First-principles data

[DFT (r2SCAN)] La8Au2Si [#12]: optical absorption per unit volume of a small spherical particle in water between 400 and 700 nm = 18 μm²/μm³, optical absorption per unit volume of a small spherical particle in water between 700 and 1350 nm = 3.9 μm²/μm³
[DFT (r2SCAN)] Mg4PtCu2 [#166]: optical absorption per unit volume of a small spherical particle in water between 400 and 700 nm = 18 μm²/μm³, optical absorption per unit volume of a small spherical particle in water between 700 and 1350 nm = 4.2 μm²/μm³
[DFT (r2SCAN)] LaYCu10 [#47]: optical absorption per unit volume of a small spherical particle in water between 400 and 700 nm = 25 μm²/μm³, optical absorption per unit volume of a small spherical particle in water between 700 and 1350 nm = 3.7 μm²/μm³
[DFT (r2SCAN)] Ba5In2Al3Sn [#187]: optical absorption per unit volume of a small spherical particle in water between 400 and 700 nm = 15 μm²/μm³, optical absorption per unit volume of a small spherical particle in water between 700 and 1350 nm = 4.9 μm²/μm³